Formula	Space group	Theory	Result
TiTaSe4	C2/m	PET-OMAD-S (machine-learned potential)	Voigt–Reuss–Hill shear modulus 28.09 GPa; Young's modulus (Voigt–Reuss–Hill average) 70.97 GPa; maximum zone-centre vibrational frequency of the computational cell 265.4 cm-1; Poisson's ratio (Voigt–Reuss–Hill average) 0.263; vL (polycrystal) 3.732 km s⁻¹; polycrystalline transverse sound velocity 2.116 km s⁻¹
Mo2V3Nb2	R-3m, #166	SevenNet-0 (machine-learned potential)	Voigt–Reuss–Hill shear modulus 31.88 GPa; Young's modulus (Voigt–Reuss–Hill average) 90.74 GPa; C11 232.1 GPa; C12 177.6 GPa; C13 171.7 GPa; C33 269.3 GPa
AlGaBP3	P1, #1	PBEsol	Voigt–Reuss–Hill shear modulus 66.24 GPa; Young's modulus (Voigt–Reuss–Hill average) 163.9 GPa; Poisson's ratio (Voigt–Reuss–Hill average) 0.237; vL (polycrystal) 7.681 km s⁻¹; polycrystalline transverse sound velocity 4.509 km s⁻¹; Debye temperature ΘD from the average sound velocity 578.5 K
Zn4SiGe3O12	R3	MACE-MPA-0 (machine-learned potential)	Voigt–Reuss–Hill shear modulus 100.5 GPa; Young's modulus (Voigt–Reuss–Hill average) 256.9 GPa; maximum zone-centre vibrational frequency of the computational cell 709.2 cm-1; mixing enthalpy with respect to R3c ZnGeO3 and R3c ZnSiO3 4.145 meV per atom; Poisson's ratio (Voigt–Reuss–Hill average) 0.278; vL (polycrystal) 7.370 km s⁻¹
Mn5FeGeGa	Amm2, #38	SevenNet-0 (machine-learned potential)	Voigt–Reuss–Hill shear modulus 31.89 GPa; Young's modulus (Voigt–Reuss–Hill average) 87.43 GPa; maximum zone-centre vibrational frequency of the computational cell 250.4 cm-1; Poisson's ratio (Voigt–Reuss–Hill average) 0.371; vL (polycrystal) 4.343 km s⁻¹; polycrystalline transverse sound velocity 1.970 km s⁻¹
Hf4ZrC5	I4/mmm	PET-OMat-S (machine-learned potential)	Voigt–Reuss–Hill shear modulus 165.3 GPa; Young's modulus (Voigt–Reuss–Hill average) 400.6 GPa; C11 447.0 GPa; C12 141.6 GPa; C13 106.0 GPa; C33 482.2 GPa
NiFeTi4	P4/mmm, #123	PET-OMat-S (machine-learned potential)	Voigt–Reuss–Hill shear modulus 60.33 GPa; Young's modulus (Voigt–Reuss–Hill average) 158.2 GPa; C11 245.8 GPa; C12 83.04 GPa; C13 103.8 GPa; C33 190.5 GPa
RbCsS2	Imm2, #44	r2SCAN	Voigt–Reuss–Hill shear modulus 4.20 GPa; Young's modulus (Voigt–Reuss–Hill average) 11.47 GPa; Poisson's ratio (Voigt–Reuss–Hill average) 0.366; vL (polycrystal) 2.618 km s⁻¹; polycrystalline transverse sound velocity 1.205 km s⁻¹; Debye temperature ΘD from the average sound velocity 117.7 K
Zn4HgSeTe4	Cm, #8	Stillinger-Weber (force field)	Voigt–Reuss–Hill shear modulus 21.82 GPa; Young's modulus (Voigt–Reuss–Hill average) 58.05 GPa; Poisson's ratio (Voigt–Reuss–Hill average) 0.331; vL (polycrystal) 3.726 km s⁻¹; polycrystalline transverse sound velocity 1.875 km s⁻¹; Debye temperature ΘD from the average sound velocity 205.8 K
Co4Ir2Fe	Amm2, #38	SevenNet-0 (machine-learned potential)	Voigt–Reuss–Hill shear modulus 61.92 GPa; Young's modulus (Voigt–Reuss–Hill average) 170.1 GPa; maximum zone-centre vibrational frequency of the computational cell 262.6 cm-1; mixing enthalpy with respect to I4/mmm Ir3Co4 and I4/mmm Fe3Co4 -46.20 meV per atom; Poisson's ratio (Voigt–Reuss–Hill average) 0.374; vL (polycrystal) 4.808 km s⁻¹
orthorhombic palladium monosilicide	-	MACE-MPA-0 (machine-learned potential)	Voigt–Reuss–Hill shear modulus 60.49 GPa; Young's modulus (Voigt–Reuss–Hill average) 159.3 GPa; Poisson's ratio (Voigt–Reuss–Hill average) 0.317; vL (polycrystal) 5.449 km s⁻¹; polycrystalline transverse sound velocity 2.823 km s⁻¹; Debye temperature ΘD from the average sound velocity 383.9 K
Ru5CoTiTa	Pm, #6	SevenNet-0 (machine-learned potential)	Voigt–Reuss–Hill shear modulus 36.78 GPa; Young's modulus (Voigt–Reuss–Hill average) 104.8 GPa; maximum zone-centre vibrational frequency of the computational cell 212.9 cm-1; mixing enthalpy with respect to Pmm2 TaTiCo6 and Pmm2 TaTiRu6 6.596 meV per atom; Poisson's ratio (Voigt–Reuss–Hill average) 0.424; vL (polycrystal) 4.931 km s⁻¹